Calculated properties

rev-vdW-DF2 run on Mo₄F₂₀ in solid form, 1 formula unit per primitive cell of the C2/m molecular crystal finished: average molybdenum–fluorine bond length = 1.917 Å, shortest intermolecular d(F···F) = 2.68 Å, min. intermol. Mo-F dist. = 3.55 Å